DFT results

Q: What does r²SCAN+rVV10 give for the short-circuited Ag/PbZr0.5Ti0.5O3/Ag heterostructure (tetragonal P4mm film, all layers (001)-oriented) (16 cation planes thick, ending in (Zr,Ti)O2 below and PbO above, ordered alloy, fcc Ag strained to fit the film, single domain, polarized away from the top interface, planes counted from the interface that the polarization points away from) (remark: not checked against measurements; an interface reacted)?
A: The avg. cation Bader charge, cation plane no. 13 is 1.40 e, the avg. cation Bader charge, cation plane no. 14 is 2.46 e, the avg. cation Bader charge, cation plane no. 15 is 1.40 e and the avg. cation Bader charge, cation plane no. 16 is 2.28 e.

Task: estimate the r²SCAN+rVV10 result for the short-circuited Pt/BaTiO3/Pt heterostructure (tetragonal P4mm film, all layers (001)-oriented) (17 cation planes thick, ending in BaO, fcc Pt strained to fit the film, abrupt single-domain model, with Pb in place of all the outermost cations at its top interface, polarized away from the top interface, planes counted from the interface that the polarization points away from) (remark: not checked against measurements).
Answer: avg. cation Bader charge, cation plane no. 13 1.56 e, avg. cation Bader charge, cation plane no. 14 2.28 e, avg. cation Bader charge, cation plane no. 15 1.57 e, avg. cation Bader charge, cation plane no. 16 2.27 e and avg. cation Bader charge, cation plane no. 17 1.54 e

Task: estimate the r²SCAN+rVV10 result for the short-circuited V/PbZr0.5Ti0.5O3/V heterostructure (tetragonal P4mm film, all layers (001)-oriented) (16 cation planes thick, ending in (Zr,Ti)O2 below and PbO above, ordered alloy, bcc V strained to fit the film, single domain, polarized away from the top interface, planes counted from the interface that the polarization points away from) (remark: not checked against measurements; the electrode is strained by up to 5.3%; an interface reacted).
Answer: avg. cation Bader charge, cation plane no. 13 1.40 e, avg. cation Bader charge, cation plane no. 14 2.46 e, avg. cation Bader charge, cation plane no. 15 1.39 e and avg. cation Bader charge, cation plane no. 16 1.87 e